DFT results

* NaHSe [Ama2]: rev-vdW-DF2 conduction-band effective mass 0.30 mₑ
* GeTiO4 [C2]: PBEsol (remark: doubtful) conduction-band effective mass 3.35 mₑ
* Hf₃SiO₈ [I4̄2m, tetragonal]: vdW-DF2 (remark: doubtful) conduction-band effective mass 1.75 mₑ
* TeI [P1̄, triclinic]: r2SCAN+SOC conduction-band effective mass 0.63 mₑ
* Mg2Zn3Se3Te2 [Cm]: r2SCAN conduction-band effective mass 0.16 mₑ
* MgCa₅Te₅S [Cm, monoclinic], biaxially strained by +0.75% in the (100) plane: PBEsol (remark: doubtful) conduction-band effective mass 0.37 mₑ
* C₁₇H₁₀N₅O₈Te₄ [P1̄, triclinic]: optB86b-vdW (remark: doubtful) conduction-band effective mass 2.60 mₑ
* GaLiSe₂ [Ibam, orthorhombic]: mTASK conduction-band effective mass 0.45 mₑ
* Cd₂MgS₃ [P3m1, trigonal]: WC conduction-band effective mass 0.16 mₑ
* NaVBr6 [F-43m]: r2SCAN (remark: doubtful) conduction-band effective mass 1.15 mₑ
* AgLa₂P₂O [C2/m, monoclinic]: r2SCAN conduction-band effective mass 0.32 mₑ
* HgPbBaO₂Cl₂ [Cm, monoclinic], in the BaPbHgO₂Br₂ lattice: vdW-DF-C09 conduction-band effective mass 0.78 mₑ
* N [P-1], +0.75% uniaxial strain along [010]: LDA conduction-band effective mass 1.35 mₑ
* CaSrBa₂Li₄P₄ [C2/m, monoclinic], uniaxial strain ∥ [100]: -0.75%: PBEsol (remark: doubtful) conduction-band effective mass 0.43 mₑ
* WO3 [Pm-3m], at 10 GPa: MN12-SX (remark: doubtful) conduction-band effective mass 0.27 mₑ [observed: WO3 (P21/c) at ambient pressure: electron mass 0.9 m_e (298 K, approximate value)]
* Cu2C2N2TeSe [P3m1]: PBEsol conduction-band effective mass 0.41 mₑ
* Si₃Ge₄ [C2/m, monoclinic], under 2 GPa: SCAN (remark: doubtful) conduction-band effective mass 0.26 mₑ
* BaSe [Pm-3m]: MS-B86bl conduction-band effective mass 0.37 mₑ
* β-GaS [P6₃/mmc, hexagonal], uniaxial strain ∥ [112̄0]: -0.75%: r2SCAN+D4 conduction-band effective mass 0.48 mₑ
* LaGaN2 [P3121]: r2SCAN conduction-band effective mass 0.92 mₑ
* As₂S₅ [C2/m, monoclinic]: rev-vdW-DF2 conduction-band effective mass 0.32 mₑ
* PbBrCl [Cmmm, orthorhombic], in the CaBrCl lattice: r2SCAN conduction-band effective mass 0.29 mₑ
* CHCl₃ [P6₃, hexagonal], under 3 GPa: HSE06+D3 conduction-band effective mass 1.31 mₑ
* C₂Cl₄N₃P [Cmcm, orthorhombic], +1% biaxial (001) strain at constant perpendicular cell length: HSE06+D3 (remark: doubtful) conduction-band effective mass 4.88 mₑ